DFT results

r²SCAN predicts that Ni3Pd2Cu3 in P4mm has a mean atomic volume of 12.1 Å³/atom.